Crystal; Space group; Theory; net magnetization [Bohr magnetons per atom]
SrCaLa2Sb2Te2; I4/mmm; DFT (r2SCAN); 0.00
Sr4Ti4Ge5O22; P21/c; hybrid DFT (HSE06); 0.00